DFT results

Task: estimate the AM05 result for palladium replacing cobalt in CoIrLa₆ (space group R-3, no. 148) (1/4 substitution).
Answer: density of states within about 0.4 eV of the Fermi level 1.212 states/eV per atom

Q: What does PET-OMat-S (machine-learned potential) give for NdPdPb2 (space group Cmcm)?
A: The energy of formation is -0.42 eV/atom.

Q: What does HSEsol give for SbVO₄ (space group Cmc2₁, no. 36)?
A: The theoretical band gap is 2.57 eV.

Task: estimate the GGA-PBEsol result for antimony replacing nitrogen (site 1 of 3) in Nb₄Ta₂CN₅ (space group P-6m2, no. 187) (1/20 substitution).
Answer: substitution energy 9.65 eV

Task: estimate the BLYP result for the (010) surface of Cu₅PtSc₆ (space group Cmmm, no. 65) (20.5 Å thick) (remark: doubtful: it includes the strain energy of another functional's geometry).
Answer: surface energy 0.99 J/m2

Q: What does r²SCAN give for iodine replacing selenium in Cu₃SbSe₄ (space group P-43m, no. 215) (1/16 substitution)?
A: The density of states within about 0.4 eV of the Fermi level is 0.417 states/eV per atom.

Task: estimate the PBEsol+D3 result for the (100) surface of AlCsCl₄ (space group Pnma, no. 62) (17.5 Å thick).
Answer: ionization energy 7.00 eV

Task: estimate the HSE result for Pd₃CoFe₂ (space group P4/mmm, no. 123).
Answer: theoretical band gap 0.00 eV

Q: What does LDA give for a neutral phosphorus monovacancy (site 4 of 4) in GaIn₇P₈ (space group Fmm2, no. 42) (32-atom cell, μi = μi(pure element)) (remark: doubtful: it includes the strain energy of another functional's geometry)?
A: The defect formation energy is 2.73 eV.

Task: estimate the AM05 result for S substituting for Se (next to 3 Mg and 3 Pb) in MgPbSe2 (space group C2/m) (1 in 16) (remark: doubtful: it includes the strain energy of another functional's geometry).
Answer: substitution energy 0.00 eV

Q: What does HSE12s give for Ta7NbN8 (space group P-6m2)?
A: The theoretical band gap is 0.00 eV.

Q: What does GGA-PBEsol give for V substituting for Ti (site 2 of 2) in Zr2Ti4CrN7 (space group I4/mmm) (25% V) (remark: not the ground state; doubtful)?
A: The density of states within about 0.4 eV of the Fermi level is 0.488 states/eV per atom, the net spin moment of the cell is 2.526 μB and the largest spin moment on one atom is 2.056 μB.

Q: What does GGA-PBEsol give for AlGaPSb (space group Cm, no. 8)?
A: The lowest optical phonon at the zone centre (negative if imaginary) is 41.17 cm⁻¹.

Q: What does HSE give for a (110) surface slab of RhTa₈ (slab thickness of about 14 Å)?
A: The theoretical band gap is 0.00 eV.

Task: estimate the r²SCAN result for the (001) surface of SiSn (space group I2₁3, no. 199) (H-terminated 14.3 Å slab).
Answer: work function 4.36 eV

Q: What does v2-sregTM give for a neutral nitrogen monovacancy (next to 2 Ga and 2 In) in Ga₃InN₄ (space group Pmm2, no. 25) (32-atom supercell) (remark: doubtful)?
A: The net spin moment of the cell is 0.109 μB and the largest spin moment on one atom is 0.016 μB.

Task: estimate the GGA-PBEsol result for the (001) surface of perovskite InGdO₃ (8.3 Å thick).
Answer: theoretical band gap 1.89 eV

Q: What does HSE give for the (110) surface of NaO (space group Cmce, no. 64) (4.3 Å thick)?
A: The ionization energy is 4.04 eV.

Task: estimate the r2SCAN+SOC result for a neutral bismuth monovacancy in Bi₂InTi₅ (space group C2/c, no. 15) (32-atom cell, μi = μi(pure element)) (remark: doubtful: it includes the strain energy of another functional's geometry).
Answer: defect formation energy 1.64 eV

Q: What does GGA-PBEsol give for the (110) surface of Ni₅Fe (space group Pmmm, no. 47) (4.0 Å thick)?
A: The work function is 5.13 eV.

Q: What does optPBE-vdW give for Co₂ZrY₂ (space group Immm, no. 71)?
A: The density of states within about 0.2 eV of the Fermi level is 0.894 states/eV per atom.

Q: What does r²SCAN give for the (001) surface of Pd2Ni (space group Immm) (12.2 Å film)?
A: The work function is 4.48 eV.

Q: What does r2SCAN+SOC give for the (100) surface of Y4AsTe3 (space group I4/mmm) (15.0 Å film) (remark: doubtful: it includes the strain energy of another functional's geometry)?
A: The surface energy is 0.44 J/m2.

Q: What does HSE give for Lu4SeS3 (space group Pm-3m)?
A: The bulk modulus is 103 GPa.

Task: estimate the SCAN+rVV10 result for carbon replacing nitrogen (next to 3 Ga and 1 In) in Ga₃InN₂As₂ (space group R3m, no. 160) (1/8 substitution) (remark: doubtful: it includes the strain energy of another functional's geometry).
Answer: substitution energy 1.03 eV

Q: What does mBEEF give for Zn substituting for Ni in NiAl2O4 (space group I41/amd) (1 in 4)?
A: The spin polarisation near the Fermi level is -100 % and the net spin moment of the cell is 6 μB.

Task: estimate the GGA-PBEsol result for the (001) surface of RhLaGe (space group C2/m, no. 12) (5.2 Å thick).
Answer: work function 2.52 eV

Task: estimate the r2SCAN+rVV10 result for Fe substituting for Nb in VNb2TaO8 (space group P2/m) (1 in 4) (remark: doubtful: it includes the strain energy of another functional's geometry).
Answer: substitution energy 1.96 eV

Q: What does r²SCAN give for aluminum replacing germanium in Co₆SiGe₂ (space group P-62m, no. 189) (1/6 substitution)?
A: The substitution energy is -0.70 eV.

Task: estimate the GGA-PBEsol result for Ba4AgIn (space group P4/mmm).
Answer: energy of formation -0.23 eV/atom

Task: estimate the rev-vdW-DF2 result for a nanosheet of TaHfS₂Se₂ (space group P2/m, no. 10) (2-layer stack).
Answer: density of states within about 0.2 eV of the Fermi level 0.360 states/eV per atom

Task: estimate the LDA result for a neutral lanthanum monovacancy in CoLaC (space group P4₂/mmc, no. 131) (24-atom cell, μi = μi(pure element)) (remark: doubtful: it includes the strain energy of another functional's geometry).
Answer: defect formation energy 5.57 eV